First-principles data

## NbNi3 in P21/m
r2SCAN results
shortest Ni nearest-neighbor distance: 2.511 Å